HISS gives an Al substitutional on Si (Al_Si) (site 1 of 2) in trigonal Ge3Si2C (P3m1, no. 156) (1 in 18) a density of states within about 0.4 eV of the Fermi level of 0.049 states/eV per atom.
PBEsol predicts that P substituting for O in CuO (P42/mmc) (12.5% P) has a density of states within about 0.4 eV of the Fermi level of 0.463 states/eV per atom.